DFT results

When a free-standing (112) film of 8 cation layers cut from tetragonal (P42/nmc) ZrO2 (indexed on a 3.6 × 3.6 × 5.2 Å cell, with 1 × (O replaced by NH) on each face per 37 Å² cell) is calculated with r²SCAN on r²SCAN+rVV10 geometries (remark: not checked against measurements; the bare film is only metastable), the reaction energy relative to the bare film per O replaced by NH, with NH₃ consumed and H₂O released (negative if favorable) is 0.969 eV.